Simulation summary

| compound | symmetry | functional | volume per atom [Å³/atom] |
|---|---|---|---|
| SrMg2Ag2Sn2 | #166 | MACE-MPA-0 (machine-learned potential) | 24.8 |